Simulation summary

When the (0 0 1) surface plane of rocksalt neptunium monosulfide (film 5.4 angstroms in thickness) is calculated with r2SCAN meta-GGA, the net magnetic moment μ is 2.11 Bohr magnetons per atom. We ran r2SCAN meta-GGA on the (1 0 0) surface plane of Cs2IrCl4Br2 (space group I4/mmm, tetragonal) (film 11.1 angstroms in thickness) and found that its net magnetic moment μ is 0.11 Bohr magnetons per atom. We ran r2SCAN meta-GGA on Co6Ga2Al4ZnIn (space group C2/m, monoclinic) and found that its net magnetic moment μ is 0.14 Bohr magnetons per atom. We ran DFT (PBEsol) on the (0 0 1) surface plane of Fe4Pd4Ni (space group I4/mmm, tetragonal) (film 5.4 angstroms in thickness) and found that its net magnetic moment μ is 1.56 Bohr magnetons per atom. When a sheet of VPt2SSe5 (space group Cm) (2 layers) is calculated with r2SCAN+D3(BJ), the net magnetic moment μ is 0.11 Bohr magnetons per atom. We ran vdW-DF-cx on the (1 1 0) surface plane of In2V2O7 (space group C2/m, monoclinic) (film 10.3 angstroms in thickness) and found that its net magnetic moment μ is 0.00 Bohr magnetons per atom. We ran HSE06 hybrid DFT on FeCo4Ga5 (space group P4/mmm, tetragonal) (remark: doubtful: the run may have ended in a false, metastable or unconverged electronic or spin state) and found that its net magnetic moment μ is 0.14 Bohr magnetons per atom. We ran vdW-DF2 on Mn4CoPt3 (space group Pmmm, orthorhombic) and found that its net magnetic moment μ is 2.17 Bohr magnetons per atom. We ran DFT (PBEsol) on U2Ir2Tl (space group P4/mbm) and found that its net magnetic moment μ is 0.33 Bohr magnetons per atom. When the (0 0 1) surface plane of Rb2CoF4 (space group I4/mmm, tetragonal) (film 20.5 angstroms in thickness) is calculated with MS0 (remark: doubtful), the net magnetic moment μ is 0.24 Bohr magnetons per atom. We ran r2SCAN meta-GGA on a (11-20) slab of Pt2NiAg (≈8-Å-thick layer) and found that its net magnetic moment μ is 0.43 Bohr magnetons per atom. We ran HSE06 hybrid DFT on the (101) surface of GdNbO4 (space group I41/a) (14.2 Å film) and found that its net magnetic moment μ is 1.17 Bohr magnetons per atom. When the (100) surface of MnFe2Ni (space group I4/mmm) (5.2 Å film) is calculated with HISS, the net magnetic moment μ is 2.76 Bohr magnetons per atom. We ran DFT (PBEsol) on the (1 0 0) surface plane of LaRuFeSi2 (space group I-4m2, tetragonal) (film 8.2 angstroms in thickness) and found that its net magnetic moment μ is 0.24 Bohr magnetons per atom. When the (0 1 0) surface plane of Sc3Mn2PdGe3 (space group Amm2, orthorhombic) (film 22.5 angstroms in thickness) is calculated with HSE03 (remark: not the ground state), the net magnetic moment μ is 0.91 Bohr magnetons per atom. We ran optPBE-vdW on a (11-20) slab of La2Rh (thickness ≈ 8 Å, Ce substituted for the outermost La) and found that its net magnetic moment μ is 0.38 Bohr magnetons per atom. When the (101) surface of FeCo3Ga2 (space group P4/mmm) (10.8 Å film) is calculated with r2SCAN meta-GGA (remark: doubtful), the net magnetic moment μ is 1.16 Bohr magnetons per atom. When Cu9Co2Sb (space group P-3m1, trigonal) is calculated with r2SCAN meta-GGA (remark: not the ground state), the net magnetic moment μ is 0.33 Bohr magnetons per atom. We ran DFT (PBEsol) on MnCo2Zn (space group Fm-3m) and found that its net magnetic moment μ is 0.81 Bohr magnetons per atom. When RhCo (space group P2/m, monoclinic) is calculated with DFT-LDA, the net magnetic moment μ is 0.84 Bohr magnetons per atom. We ran r2SCAN+SOC on the (0 1 0) surface plane of Fe5As (space group Cmmm, orthorhombic) (film 5.9 angstroms in thickness) and found that its net magnetic moment μ is 2.18 Bohr magnetons per atom. When the (0 0 1) surface plane of EuIrSn2 (space group Cmcm, orthorhombic) (film 3.7 angstroms in thickness) is calculated with HSE06 hybrid DFT, the net magnetic moment μ is 1.91 Bohr magnetons per atom. When the (1 0 0) surface plane of CaFeNiAs2 (space group I-4m2, tetragonal) (film 7.9 angstroms in thickness) is calculated with r2SCAN meta-GGA (remark: not the ground state), the net magnetic moment μ is 0.58 Bohr magnetons per atom. When Mg2MnCdS2Te2 (space group Cm, monoclinic) is calculated with TASK, the net magnetic moment μ is 0.63 Bohr magnetons per atom. We ran DFT (PBEsol) on the (1 1 1) surface plane of Rb2ReI6 (space group Fm-3m, cubic) (film 6.5 angstroms in thickness) (remark: not the ground state) and found that its net magnetic moment μ is 0.33 Bohr magnetons per atom. When the (100) surface of UNCl (space group P4/nmm) (11.4 Å film) is calculated with r2SCAN meta-GGA, the net magnetic moment μ is 0.67 Bohr magnetons per atom. When Tl2MnSnBr6 (space group R-3, rhombohedral) is calculated with MS0, the net magnetic moment μ is 0.50 Bohr magnetons per atom. When the (100) surface of NpAs2 (space group P4/nmm) (3.9 Å film) is calculated with PBEsol+SOC, the net magnetic moment μ is 0.90 Bohr magnetons per atom. When a (001) slab of Fe4Co3 (~10 Å thick ({100} of the parent cubic lattice), outermost Fe replaced by Mn) is calculated with WC, the net magnetic moment μ is 2.62 Bohr magnetons per atom. When the (11-20) surface plane of CoNi3Cu4 (space group R3m, rhombohedral) (film 6.2 angstroms in thickness) is calculated with r2SCAN+rVV10, the net magnetic moment μ is 0.52 Bohr magnetons per atom. When the (11-20) surface of Pb2TaRuO6 (space group R-3) (11.3 Å film) is calculated with r2SCAN+rVV10, the net magnetic moment μ is 0.10 Bohr magnetons per atom. When the (1 0 0) surface plane of BaNd2CoO5 (space group Immm, orthorhombic) (film 3.7 angstroms in thickness) is calculated with DFT (PBEsol), the net magnetic moment μ is 0.92 Bohr magnetons per atom.